{"formula": "AlBiS2(110)", "sg": "P2/c", "case": "9.6 Å thick", "xc": "TASK", "electron affinity [eV]": 4.27}
{"formula": "Al2V2O7(001)", "sg": "C2/c", "case": "9.7 Å thick", "xc": "HSE06 hybrid DFT", "electron affinity [eV]": 4.59}
{"formula": "ScCuSSe(110)", "sg": "C2/m", "case": "10.7 Å thick", "xc": "DFT (PBEsol)", "electron affinity [eV]": 4.21}
{"formula": "HfVO4(100)", "sg": "C2/m", "case": "6.0 Å thick", "xc": "DFT (PBEsol)", "electron affinity [eV]": 4.46}
{"formula": "BaReF6(11-20)", "sg": "R-3m", "case": "11.2 Å thick", "xc": "r2SCAN+rVV10", "electron affinity [eV]": 3.76}
{"formula": "TiVO4", "case": "(010) slab, ~8 Å thick ({100} of the parent tetragonal lattice), outermost O replaced by Se", "xc": "HSE06 hybrid DFT", "remark": "doubtful", "electron affinity [eV]": 4.50}
{"formula": "Ca2PbBr6", "sg": "P-31m", "case": "(10-10) surface, 6.3 Å film", "xc": "DFT-LDA", "electron affinity [eV]": 3.20}
{"formula": "BeZn2SeTe2(11-20)", "sg": "P3m1", "case": "8.2 Å thick", "xc": "HSE06 hybrid DFT", "electron affinity [eV]": 3.10}
{"formula": "ordered Mg0.4Zn0.6S(100)", "sg": "Imm2", "case": "3.9 Å thick", "xc": "rMS-RPBEl", "electron affinity [eV]": 2.66}
{"formula": "Sc2GaAlN4(010)", "sg": "C2/m", "case": "6.1 Å thick", "xc": "HSE06 hybrid DFT", "electron affinity [eV]": 2.06}
{"formula": "Mg2Cr2O7(110)", "sg": "C2/m", "case": "14.8 Å thick", "xc": "r2SCAN+rVV10", "electron affinity [eV]": 4.71}
{"formula": "InSbSe3", "case": "2D slab", "xc": "DFT-LDA", "electron affinity [eV]": 5.08}
{"formula": "ScBi2AlO6(010)", "sg": "P2_1/c", "case": "8.4 Å thick", "xc": "r2SCAN meta-GGA", "electron affinity [eV]": 3.02}
{"formula": "CsCdAs", "case": "(100) slab, roughly 9 angstroms thick, using the ordered phase's crystallographic axes", "xc": "DFT (PBEsol)", "electron affinity [eV]": 2.52}
{"formula": "In2Ga4Te3S3", "case": "2D slab", "xc": "r2SCAN meta-GGA", "remark": "doubtful", "electron affinity [eV]": 4.06}
{"formula": "Ga2AlN2P", "sg": "Imm2", "case": "(100) surface, 6.8 Å film", "xc": "GAM", "electron affinity [eV]": 3.57}
{"formula": "Al2Te5", "sg": "C2/m", "case": "2D slab, 3-layer stack", "xc": "HISS+SOC", "electron affinity [eV]": 3.63}
{"formula": "InSeO3F", "sg": "P21/m", "case": "(100) surface, 8.4 Å film", "xc": "TM", "electron affinity [eV]": 4.85}
{"formula": "CuGePS(11-20)", "sg": "R3m", "case": "3.7 Å thick", "xc": "r2SCAN meta-GGA", "electron affinity [eV]": 4.15}
{"formula": "TaO2(010)", "sg": "P2_1/c", "case": "9.6 Å thick", "xc": "DFT (PBEsol)", "electron affinity [eV]": 4.06}
{"formula": "Co2Ge3O8(100)", "sg": "C2/m", "case": "9.5 Å thick", "xc": "HISS", "electron affinity [eV]": 1.90}
{"formula": "CsAuTe2Se", "sg": "C2/c", "case": "(010) surface, 13.2 Å film", "xc": "DFT-LDA", "electron affinity [eV]": 3.34}
{"formula": "CaPb2Te3(010)", "sg": "Immm", "case": "9.6 Å thick", "xc": "vdW-DF3-opt1", "electron affinity [eV]": 3.68}
{"formula": "NaCaCoH6(110)", "sg": "F-43m", "case": "9.8 Å thick", "xc": "r2SCAN+rVV10", "electron affinity [eV]": 2.69}